Computed values

SrMg2Pd2Sn2 (#166) by r2SCAN -> R(450 nm) 25 %, R(550 nm) 42 %, R(633 nm) 62 %, R(650 nm) 65 %